| Compound | Symmetry | System | Method | Remark | Principal ¹³⁹La hyperfine value (smallest in size) [MHz] | Principal ¹³⁹La hyperfine value (middle in size) [MHz] | Principal ¹³⁹La hyperfine value (largest in size) [MHz] |
|---|---|---|---|---|---|---|---|
| hexagonal La$_2$O$_3$ | No. 164 | vacancy–strontium complex (V$_{\mathrm{O}}$–Sr$_{\mathrm{La}}$), charge 0, spin 1/2, on the O site with 6 La at a mean 2.73 Å, about Cs symmetry, nucleus: La with 6 O at 2.30 to 2.76 Å, 3.93 Å from the atom with the most spin, mean of 2 alike | HSE06 | the isotropic part lacks core polarization | 123 | 124 | 190 |